Simulation summary

Crystal	Space group	System	Method	Remark	E_surf [J m-2]
Sc2Au3Ag	P4mm	(110) surface, 5.0 Å film	PET-OMAD-S (machine-learned potential)	-	1.15
LiPSr (11-20) surface	P63/mmc	film 8.7 angstroms in thickness	PET-MAD-S 1.6 (machine-learned potential)	-	0.94
Ba2HfO4 (001) surface	I4/mmm	film 20.0 angstroms in thickness	MACE-MPA-0 (machine-learned potential)	-	0.52
AgNi2Zr2 (100) surface	P4/mbm	film 10.5 angstroms in thickness	HSE06	doubtful: it includes the strain energy of another functional's geometry	1.92
ordered Sr0.5Ca0.5Si2 (100) surface	I-4m2	film 10.8 angstroms in thickness	optB86b-vdW	doubtful: it includes the strain energy of another functional's geometry	0.98
Ge2Mn6P (10-10) surface	P-62m	film 16.4 angstroms in thickness	r2SCAN+rVV10	doubtful: it includes the strain energy of another functional's geometry	1.95
SeSiY2 (110) surface	I41/amd	film 8.1 angstroms in thickness	MACE-MPA-0 (machine-learned potential)	-	1.21
Au2CuGaSc4 (11-20) surface	R-3m	film 9.4 angstroms in thickness	r2SCAN	-	1.23
CdSb2Sr2 (100) surface	Cmc21	film 4.7 angstroms in thickness	PET-MAD-S 1.6 (machine-learned potential)	-	0.72
GeMnPt (11-20) surface	P-6m2	film 4.2 angstroms in thickness	PBEsol	-	1.45
C2In2TaTi3 (11-20) surface	P3m1	film 7.8 angstroms in thickness	PBEsol	-	2.52
PdSrTe3Zr (010) surface	P21/m	film 4.1 angstroms in thickness	PET-OMAD-S+D3(BJ) (machine-learned potential)	-	0.89
Sr2Zn3O5	Immm	(010) surface, 4.2 Å film	vdW-DF3-opt1	doubtful: it includes the strain energy of another functional's geometry	0.87
As4CaMg5 (11-20) surface	P-3m1	film 4.3 angstroms in thickness	PET-OMAD-S (machine-learned potential)	-	0.74
Cs2Cd2OSe2	C2/m	(010) surface, 10.8 Å film	LDA	doubtful: it includes the strain energy of another functional's geometry	0.44
ordered Rb0.5K0.5N2 (010) surface	C2/m	film 6.7 angstroms in thickness	LDA	doubtful: it includes the strain energy of another functional's geometry	0.35
MoNbO4 (100) surface	I-4m2	film 4.0 angstroms in thickness	rMS-RPBEl	doubtful: it includes the strain energy of another functional's geometry	0.69
GeInLa2 (010) surface	Amm2	film 6.9 angstroms in thickness	r2SCAN	doubtful: the cell's symmetry or starting geometry may have kept it from a lower structure	1.14
Rh2Ta3V3 (10-10) surface	R32	film 4.0 angstroms in thickness	r2SCAN	-	2.93
Co2Fe (001) surface	C2/m	film 15.8 angstroms in thickness	SOGGA	doubtful: it includes the strain energy of another functional's geometry	3.17
strontium digermanide (11-20) surface	R-3m	film 8.2 angstroms in thickness	LAK	doubtful: it includes the strain energy of another functional's geometry	0.70
GeNbTa (001) surface	Pnma	film 16.9 angstroms in thickness	PBEsol	-	2.41
InMg2NaSe4 (100) surface	I-42m	film 12.5 angstroms in thickness	HISS	doubtful: it includes the strain energy of another functional's geometry	0.62
Au4Pd2Ti (100) surface	C2/m	film 9.0 angstroms in thickness	BLYP	doubtful: it includes the strain energy of another functional's geometry	0.82
Na2LiRhH6	Fm-3m	(110) surface, 5.1 Å film	WC	doubtful: it includes the strain energy of another functional's geometry	0.60
ZrPdIn2	P4/mmm	(110) surface, 4.5 Å film	r2SCAN	-	1.19
Mg2Y3In	P4/mmm	(110) surface, 5.3 Å film	HSE06	doubtful: it includes the strain energy of another functional's geometry	1.05
KLuO2	P63/mmc	(11-20) surface, 8.4 Å film	HISS+SOC	doubtful: it includes the strain energy of another functional's geometry	1.21
AsFe3 (0001) surface	P63/mmc	film 10.5 angstroms in thickness	PBEsol	-	1.43
Fe2Pt (001) surface	I41/amd	film 11.3 angstroms in thickness	MEAM (force field)	-	2.81
BaSrAu4	Immm	(100) surface, 4.7 Å film	r2SCAN+SOC	doubtful: it includes the strain energy of another functional's geometry	0.73
AsTe3Y4 (100) surface	I4/mmm	film 15.0 angstroms in thickness	PET-OMat-S (machine-learned potential)	-	0.32